{"formula": "Ag₃NbS₃Se", "sg": "R3m", "case": "constrained to the Ag₃VS₃Se lattice", "xc": "r2SCAN meta-GGA", "mean distance to the nearest neighbour [Å]": 2.418, "mean distance from the Nb site to its 4 nearest neighbours [Å]": 2.376}